DFT results

Compound	Case	Theory	Remark	Relative energy vs. the polar state [meV per 8-atom cell]
single layer of NbOI2-type NbOCl2	in a form with the cell's two metals shifted opposite ways, on its own relaxed lattice	r2SCAN	not checked against measurements	4.98
an NbOI2-type monolayer of NbOI2	at +2% biaxial strain, in a form with no polar shift, on the polar form's lattice	HSE06 on r2SCAN+rVV10 geometries	not checked against measurements	224.64
single layer of NbOI2-type NbOBr2	at +4% strain along the metal-oxygen chain axis with the other axis held, in a form with no polar shift, on the polar form's lattice	LDA	not checked against measurements	173.80